crystal  symmetry  system  theory  remark  Fe–Si stretching force constant for the 3 nearest Si atoms among the neighbors of Fe and of its initial site [eV/Å²]  Fe–C stretching force constant for the 3 nearest C atoms among the neighbors of Fe and of its initial site [eV/Å²]  Fe–Si stretching force constant for the 4th nearest Si among the neighbors of Fe and of its initial site [eV/Å²]
3C-CSi  F-43m  Fe on the C site (Fe_C), charge state 0, optimized geometry with off-center Fe, similar to an interstitial-vacancy complex  DFT (PBEsol)  from a small supercell, whose images affect the defect strongly; rough, as a distortion around the defect is nearly unstable  12.4  4.7  -4.2